Simulation summary

- the gas-phase reaction CH3CH(OH)CH2NCH2 → CH2CHCH2NCH2 + H2O: CCSD(T)//PBE0-D3(BJ) (remark: not checked against measurements) heat of reaction, ΔH, at 298 K 64.6 kJ/mol
- gas-phase reaction HfCl4 + SiH3OSiOSiH3 → Hf(SiCl(OSiH3)2)Cl3, second reactant: a molecular model of a twofold Si, which is a silylene; surface modeled: silica: ωB97M-V//ωB97X-D3(BJ) (remark: not checked against measurements) reaction enthalpy ΔH$_{r}$ (298 K) -29.6 kJ/mol, ΔG$_{r}$ at 1 bar and 100 °C 29.9 kJ/mol, ΔG$_{r}$ at 1 bar and 200 °C 48.0 kJ/mol, ΔG$_{r}$ at 1 bar and 300 °C 66.4 kJ/mol, ΔG$_{r}$ at 1 bar and 400 °C 84.9 kJ/mol
- gas-phase reaction Co(iPr-amd)2 → CoH(iPr-amd) + CH3CH(CH3)NC(CH3)NC(CH3)CH3, iPr-amd: N,N'-diisopropylacetamidinate: r2SCAN+rVV10//PBE0-D3(BJ) (remark: not checked against measurements) heat of reaction, ΔH, at 298 K 245.2 kJ/mol
- gas-phase silyl group transfer between SiH$_{2}$I$_{2}$ and Si$_{2}$H$_{6}$ producing SiH$_{3}$SiH$_{2}$I and SiH$_{3}$I: PW6B95-D3(BJ)//ωB97X-D3(BJ) (remark: not checked against measurements) reaction enthalpy ΔH$_{r}$ (298 K) -2.1 kJ/mol